First-principles data

chalcopyrite magnesium silicon diphosphide(110) slab (I-42d, No. 122), slab thickness = 8.1 Å by GGA-PBEsol → ionization energy 5.40 eV
RbNaF2 (P4/mmm), (110) surface, 7.9 Å film by HSE06@PBE → ionization energy 7.17 eV
Al2TeSe (R3m, No. 160), 2D form, 1 monolayer by HSE (remark: doubtful) → ionization energy 5.65 eV
dicopper sulfate (Fddd, No. 70), 2D form, N = 2 layers by r2SCAN+D3(BJ) → ionization energy 5.21 eV
lithium tetrathiophosphate(100) slab (I-42m, No. 121), slab thickness = 5.6 Å by HSE06@PBE → ionization energy 6.45 eV
hafnium titanate, film, in (100) orientation,, ~8 Å thick, outermost O replaced by S by GGA-PBEsol → ionization energy 7.33 eV
ilmenite lithium metaniobate(0001) slab, slab thickness = 13.9 Å by vdW-DF → ionization energy 6.76 eV
zinc monoselenide, film, in (110) orientation,, ~12 Å thick, outermost Se replaced by Te by HSE → ionization energy 5.67 eV
norsethite BaMgC2O6(11-20) slab (R-3m, No. 166), slab thickness = 10.2 Å by r²SCAN → ionization energy 6.81 eV
SnGe2Te3(010) slab (Cm, No. 8), slab thickness = 4.2 Å by GGA-PBE → ionization energy 4.35 eV
Al2CS (R3m), (11-20) surface, 5.2 Å film by GGA-PBE → ionization energy 4.42 eV
CdHgS2, film, in (11-20) orientation,, ca. 8 Å thick by GGA-PBE → ionization energy 5.81 eV
Cd2SSe(010) slab (Pmc21, No. 26), slab thickness = 7.3 Å by GGA-PBEsol → ionization energy 5.67 eV
tetradymite-type Sb2SeTe2, 2D form, N = 2 layers by r2SCAN+D4 → ionization energy 4.80 eV
GaAlP2 (I-42d), (110) surface, 9.6 Å film by r2SCAN+D3(BJ) → ionization energy 5.76 eV
Ge3Sn(110) slab (C2/m, No. 12), H-passivated thin film, t = 11.9 Å by WC → ionization energy 4.33 eV
InAlSeTe (P3m1, No. 156), 2D form, N = 2 layers by r²SCAN (remark: doubtful) → ionization energy 4.78 eV
1T-SnSSe, 2D form, N = 3 layers by HSEsol (remark: doubtful) → ionization energy 6.24 eV
molybdomenite (lead(II) selenite), (001) face, slab thickness = 6.4 Å by GGA-PBEsol → ionization energy 5.92 eV
silicon(IV) oxide(010) slab (Cc, No. 9), slab thickness = 13.2 Å by HSE06@PBE → ionization energy 7.93 eV; vs experiment: SiO2 (amorphous): ionisation energy 9.4 eV
alpha-germanium(110) slab, H-passivated thin film, t = 6.0 Å by GGA-PBEsol → ionization energy 4.56 eV
carobbiite (potassium fluoride), (001) face, slab thickness = 15.9 Å by DFT-LDA → ionization energy 6.41 eV; vs experiment: KF (Fm-3m): ionisation energy 10.44 eV (photoelectric threshold)
magnesium metagermanate, film, in (100) orientation,, film thickness ~11 Å, plane indexed on the ordered lattice by GGA-PBE → ionization energy 6.47 eV
SrCdF4(11-20) slab (R-3m, No. 166), slab thickness = 4.0 Å by HSE06@PBE → ionization energy 8.82 eV
Hf4ZrSe10 (C2/m, No. 12), 2D form, N = 2 layers by PBE+D3(BJ) → ionization energy 5.45 eV
WSSe, 2D form by r²SCAN (remark: doubtful) → ionization energy 5.27 eV
MgTaNbO6(100) slab (P-421m, No. 113), slab thickness = 4.7 Å by GGA-PBEsol → ionization energy 8.00 eV
Al3NPAs(11-20) slab (P3m1, No. 156), slab thickness = 5.5 Å by HSEsol → ionization energy 5.75 eV
RbTlTe(010) slab (Pnma, No. 62), slab thickness = 7.7 Å by HSE06@PBE → ionization energy 4.18 eV
Y2ScInN4 (R-3m), (11-20) surface, 6.8 Å film by GGA-PBE → ionization energy 3.59 eV
Sr2HfTiO6(100) slab (I4/m, No. 87), slab thickness = 11.2 Å by GGA-PBEsol → ionization energy 6.24 eV
SnS2, sheet by HSE → ionization energy 7.36 eV